formula  space group  case  functional  result
rhombohedral C2CaCdN4  R-3m, No. 166  (2+2) SL  PBEsol  atomic volume 13.7 Å3/atom
tetragonal Ba5Bi2OTe  P4/mmm, No. 123  -  PBEsol  atomic volume 37.9 Å3/atom
C15 TaV2  Fd-3m  -3% uniaxial strain along [110]  HISS  N(E) within ~0.2 eV of EF 0.842 states/eV per atom; strain energy 1.205 meV atom⁻¹; uniaxial tensile stress (negative in compression) -2.313 GPa
tetragonal barium silver oxide BaAg2O2  I4_1/amd, No. 141  -  r2SCAN+rVV10  formation energy -1.30 eV atom⁻¹